Calculations on Al-V co-doped m-Hf0.5Zr0.5O2 (P21/c), 9.38 cat% Al and 9.38 cat% V (stress-free, one quasi-random Hf13Zr13Al3V3O64 cell) with r2SCAN+rVV10 yield an ECN of Al of 5.0, an average bond length l_av of Al of 1.892 Å, an ECN of Hf of 6.3, an average bond length l_av of Hf of 2.108 Å, an ECN of Zr of 6.3 and an average bond length l_av of Zr of 2.120 Å.
Calculations on the band of the Hf-N stretch of NH bonded to Hf and N (mixed with the motion of the slab's own bonds; one mode per cell) at the reacting site after the step O-HfCl3* + Me2NNH2 → O-HfCl2(NHNMe2)* + HCl (earlier: HfCl4 binds at O-H and loses Cl as HCl) on α-cristobalite SiO2(101) surface with 4.9 single silanol groups per nm² (1.6 nm² cell) with rev-vdW-DF2 (remark: such values missed their lab check in r2SCAN+rVV10; the product may have lower forms; less sure, as it couples to atoms that were held) yield a harmonic vibrational frequency of 639 cm⁻¹.
With r2SCAN meta-GGA, we obtain for a pair made of calcium on the gallium site and arsenic on the nitrogen site in wurtzite gallium nitride (in its lowest form at each charge) (remark: its two charges lie on unlike sites or axes; not checked against measurements) a (+/0) thermodynamic transition level above the valence band edge of 0.09 eV, a pressure coefficient of the (+1/0) charge transition level with respect to the valence band edge of 4 meV/GPa and a pressure coefficient of the (+1/0) transition level relative to the conduction band, as depth below the CBM of 32 meV/GPa.
With RPBE//r2SCAN+rVV10, we obtain for the removal of one surface atom as AuI(g) on Au(100) + 5.9 I/nm² (adsorbed on the bare surface) (1.34 nm² cell) (remark: not checked against measurements; an upper bound) an E_removal (easiest site found, any ligands from the surface) of 1.30 eV.
With PBE0-D3(BJ) on r2SCAN+rVV10 geometries, we obtain for one Ar atom in MgSiO3 glass (at one cell's bottleneck, in a ring of 3 Mg, 3 Si and 6 O atoms, centred 2.03 Å from the nearest atom of the undisturbed glass, closest contact Ar to O 2.60 Å) (remark: not checked against measurements; a learned potential made the glass; bonds of the glass change; one of the path's saddles is unconfirmed, so the barrier may be too low; a lower path may be missing) a percolation barrier for permeation through the glass, measured from the free gas of 3.88 eV and a migration energy E_m (deepest site to the peak of the lowest-barrier path across the glass) of 3.57 eV.
With HSE06-D3//r2SCAN+rVV10, we obtain for W(CO)6 adsorbed on amorphous Al2O3 with 7.2 F per nm² (coverage 0.90 per nm², intact) (remark: not checked against measurements; one small patch, and a learned potential made the glass; the surface is metastable, as it has a lower form) an adsorption energy (negative if bound) of -1.00 eV.
With RPBE on r2SCAN geometries, we obtain for one impact of a neutral 25 eV Ar atom on surface-chlorinated monoclinic HfO2(-111), Cl coverage 2.3 terminal + 6.9 bridging per nm² (incident along the normal, aimed at a point 0.1 Å from the middle of the widest gap between the top atoms, on a line that passes 0.14 Å from O 0.6 Å below the top and 1.89 Å from Hf 0.1 Å below the top, slab at 0 K, at the moment of the greatest force on the projectile) (remark: not checked against measurements; one trajectory, not a mean) a system potential energy measured from that of the unperturbed target and the free projectile of 13.35 eV.
Calculations on initially bare Pd(100), after adsorbing 19.8 Cl per nm² (1.21 nm² cell) with r2SCAN+rVV10 (remark: a rebuilt layer, which a real surface needn't reach; its electronic state is in doubt; r2SCAN+rVV10's magnetism here may be an artefact) yield an average Bader charge on added Cl atoms coordinated to 2 Pd of -0.35 e and a mean Cl-Pd bond length for added Cl bonded to 2 Pd of 2.331 Å.
With r2SCAN + T-matrix and Boltzmann transport, we obtain for F on P's site in zinc-blende BP (F-43m) (charge -1, 1 unpaired electron, F relaxed off the site, no free-carrier scattering, 1e20 defects/cm³) (remark: this method missed its lab check on dopants that give free carriers; leaves out scattering by the defect's spin or reorientation) an average inverse relaxation time for phonon-defect scattering at 1.5 THz (mass term only) of 0.0050 ns⁻¹, an average inverse relaxation time for phonon-defect scattering at 2 THz (mass term only) of 0.016 ns⁻¹, an average inverse relaxation time for phonon-defect scattering at 3 THz (mass term only) of 0.083 ns⁻¹, an average inverse relaxation time for phonon-defect scattering at 4 THz (mass term only) of 0.28 ns⁻¹, an average inverse relaxation time for phonon-defect scattering at 6 THz (mass term only) of 1.8 ns⁻¹ and an average inverse relaxation time for phonon-defect scattering at 8 THz (mass term only) of 8.9 ns⁻¹.
Calculations on an O atom (neighbours Zn at 1.92 Å (which has 4 O), In at 2.04 Å (4 O), In at 2.07 Å (5 O)) in amorphous In-Zn oxide (In:Zn = 5:1) (defect-free, quenched sample 4, 1 eV broadening, energy scale calibrated to ZnO's measured peak) with r2SCAN with half a core hole (remark: such values missed their lab check; a learned potential made the glass) yield an O K-edge absorption onset at a cross section of 0.25 Mb of 531.33 eV, a centre of gravity of the oxygen K-edge X-ray absorption spectrum over 528–548 eV of 538.74 eV, an energy of the 1st of 4 peaks in the oxygen K-edge X-ray absorption spectrum of 533.5 eV, a position of the 2nd of 4 oxygen K-edge absorption peaks of 537.7 eV, an oxygen K-edge NEXAFS peak position (3rd peak out of 4) of 543.1 eV and an O K-edge NEXAFS peak position (4th of 4) of 546.3 eV.
With HSE06 + one-dimensional multiphonon theory, we obtain for magnesium on the copper site in cuprite (cuprous oxide) (net spin 1 μB at charge 0 and 0 μB at charge -1, in a metastable form at charge 0) (remark: such values missed their lab check badly, and real capture can be far faster) an electron trapping cross-section at room temperature, direct multiphonon mechanism, trap charge 0 before capture of 2.6e-14 cm², an electron trapping cross-section at 150 K, direct multiphonon mechanism, trap charge 0 before capture of 2.1e-14 cm², an electron trapping cross-section at 450 K, direct multiphonon mechanism, trap charge 0 before capture of 2.9e-14 cm², a nonradiative electron capture coefficient at room temperature, direct multiphonon emission, for a center initially in charge state 0 of 3.3e-07 cm³/s and a thermal activation energy of σ_n near 300 K, electron capture at q = 0 of 0.01 eV.
With r2SCAN with half a core hole, we obtain for an O atom (of a hydroxyl; neighbours Zn at 2.10 Å (which has 4 O), In at 2.18 Å (6 O), In at 2.35 Å (5 O); H at 0.996 Å; 1.0 Å from the defect) at interstitial H (charge +1; as a hydroxyl; nearest metals Zn at 2.2 Å, Zn at 2.5 Å, In at 2.6 Å, In at 2.8 Å and In at 2.8 Å) in a-In–Ga–Zn–O with cation ratio In:Ga:Zn = 1:1:2 (remark: such values missed their lab check; a learned potential made the glass) a change in oxygen K-edge X-ray absorption onset energy from that of the same atom without the defect of 1.78 eV and an O K-edge XAS spectral centroid relative to that of the same atom in the absence of the defect of 1.22 eV.
Calculations on the reaction Ir(CH2CHCH2)2(CH2CHCH)* → Ir(CH2CHCH2)2* + CH2CHCH* on Ir(100) with harmonic transition-state theory on rev-vdW-DF2 (remark: this method missed its lab check on barriers) yield a 200 °C forward rate constant, log10(k/s⁻¹) of 9.8, a 300 °C forward rate constant, log10(k/s⁻¹) of 10.5, a 400 °C forward rate constant, log10(k/s⁻¹) of 10.9 and a log10 of the backward rate constant in site⁻¹ s⁻¹ at 300 °C and unit coverages of 3.4.
Calculations on an isolated Ru atom on 2×1-reconstructed Si(100) with each dimer atom capped by one H with r2SCAN+rVV10 (remark: this method missed its lab check on metal adatoms; functionals disagree on its spin; one such structure, met by chance) yield an E_ads relative to the isolated atom, incorporated or surface-restructured configuration of -5.006 eV.
Calculations on an O atom (bonded to 1 In and 2 Ga at 1.85 to 2.11 Å) (the lower in coupling of 2 such) in a-In–Ga–Zn–O with cation ratio In:Ga:Zn = 1:4:1 (defect-free, quenched sample 7) with LAK on r2SCAN geometries (remark: such values missed their lab check; a learned potential made the glass) yield a ¹⁷O QCC (C_Q) of 4.72 MHz.
Calculations on one impact of a neutral 15 eV Ar atom on pristine Si0.5Ge0.5(100) in the p(2×2) asymmetric-dimer configuration (incident along the normal, aimed at a point 0.1 Å from the middle of the widest gap between the top atoms, on a line that passes 0.51 Å from Ge 2.9 Å below the top and 1.52 Å from Ge 4.3 Å below the top, slab at 0 K, depths below the host's highest atom, negative above it) with r2SCAN molecular dynamics (remark: one trajectory, not a mean) yield a total kinetic energy of the slab atoms after 48.7 fs of 2.52 eV, a total kinetic energy of the slab atoms after 63.6 fs of 5.21 eV, a total kinetic energy of the slab atoms after 91.8 fs of 4.00 eV, a total kinetic energy of the slab atoms after 121.5 fs of 2.51 eV, a total kinetic energy of the slab atoms after 161 fs of 1.81 eV and a total kinetic energy of the slab atoms after 186.6 fs of 2.75 eV.
Calculations on a Ga atom (bonded to 4 O; 3.40 Å from the defect) at interstitial H (charge -1; as H on metal; nearest metals Ga at 1.6 Å, Zn at 1.8 Å, Zn at 3.0 Å, Ga at 3.4 Å and Ga at 3.4 Å) in amorphous Ga-Zn oxide (Ga:Zn = 2:1) with HSE06 on r2SCAN geometries (remark: such values missed their lab check; a learned potential made the glass; usually not the lowest form at this charge; the sign means little, as η is near 1) yield a ⁷¹Ga NMR quadrupolar coupling parameter C_Q of 20.3 MHz.
Calculations on MoO(OH)Br2 adspecies on the Si termination of Mo5Si3(110) with RPBE//rev-vdW-DF2 (remark: the same calculation in rev-vdW-DF2 missed its lab check; some starts fell apart, so it may be short-lived) yield a formation energy referenced to solid Mo and gas-phase HBr, H2O and H2 of -2.61 eV.
Calculations on the gas-phase dissociative electron attachment e⁻ + MoCl5(OSiMe3) → MoCl4(OSiMe3) + Cl⁻ with B2GP-PLYP-D3(BJ)//ωB97X-D3(BJ) (remark: not checked against measurements) yield a 0 K thermochemical limit for the reaction of -1.88 eV.
Calculations on the gas-phase dissociation La(NH2)(OiPr)2⁻ → La(NH2)(OiPr) + OiPr⁻ with ωB97M-V//ωB97X-D3(BJ) (remark: not checked against measurements) yield a 0 K dissociation energy of 3.41 eV.
Calculations on a pair made of sulfur on the nitrogen site and germanium on the aluminum site in wurtzite aluminum nitride (P63mc, #186) (charge 0) with r2SCAN meta-GGA (remark: such values missed their lab check) yield an average initial-state N 1s core-level shift (CLS, binding-energy scale) from pristine bulk for 2 atoms in the shell 2.3 Å from the defect center, lower in value of the shell's 2 environments of -0.27 eV, an initial-state N 1s core-level binding energy shift relative to the pristine crystal for an atom 2.3 Å from the defect center (higher value of 2 inequivalent site types at that distance) of 0.13 eV, an initial-state N 1s ΔBE referenced to the defect-free host (1 atom, distance to defect center 4.1 Å, algebraic minimum over 2 nonequivalent sites at that distance) of -0.27 eV, an initial-state N 1s core-level binding energy shift relative to the pristine crystal, averaged over 2 atoms at 4.1 Å from the defect center (higher value of 2 inequivalent site types at that distance) of -0.09 eV, an initial-state N 1s core-level binding energy shift relative to the pristine crystal for an atom 4.4 Å from the defect center of 0.22 eV and an initial-state N 1s core-level binding energy shift relative to the pristine crystal for an atom 5.6 Å from the defect center of 0.27 eV.
With r2SCAN on HSE06 geometries, we obtain for a pair made of nitrogen on the oxygen site and fluorine on the oxygen site in tetragonal zirconium silicate (I41/amd, #141) (charge -1, spin 1/2, about Cs symmetry, nucleus: F with 1 Si at 1.67 Å and 2 Zr at 2.26 to 2.57 Å, part of the defect, 2.26 Å from the atom with the most spin) (remark: this charge is never the stable one; in a test radical the isotropic part was over 25% off the all-electron value) a Fermi contact hyperfine constant for ¹⁹F of 12.2 MHz and a ¹⁹F axial hyperfine parameter (A∥ − a_iso)/2 of 14.5 MHz.
With RPBE//rev-vdW-DF2, we obtain for the reaction MoBr4* → MoBr3* + Br* on Si-terminated Mo3Si(110) precovered with 7.4 Cl per nm² (1.35 nm² cell) (remark: the layer rearranges into a higher form than its reference, and a lower one may exist; the reactant is unbound in this method, so this means little) an energy barrier for the surface reaction from the adsorbed initial state of 0.21 eV.
Calculations on a cobalt interstitial in monoclinic arsenic triselenide (C2/m, #12) with HSE06 hybrid DFT (remark: a lower state may be missing; this method missed its lab check on levels) yield a ZPL position for electron capture by a center of charge +2 of 0.59 eV, a Franck–Condon shift for electron capture at charge +2 of 0.15 eV, a vertical emission energy for radiative electron capture by the +2 state of 0.44 eV and an emission linewidth at room temperature for electron capture by the +2 charge state of 0.21 eV.